We ran DD-PBE0 + transition-state theory with r2SCAN prefactors on interstitial H in amorphous InGaZnO4 (cooled at 3 K/ps) (168-atom sample no. 1) (remark: a learned potential made the glass; the activation energy is too high, to judge by measurements; corrected for the glass's own relaxation) and found that its common logarithm of the defect's diffusion coefficient in cm² s⁻¹, charge state +1, 100 °C is -18.8, its common logarithm of the defect's diffusion coefficient in cm² s⁻¹, charge state +1, 200 °C is -14.9, its common logarithm of the defect's diffusion coefficient in cm² s⁻¹, charge state +1, 300 °C is -12.4 and its common logarithm of the defect's diffusion coefficient in cm² s⁻¹, charge state +1, 400 °C is -10.6.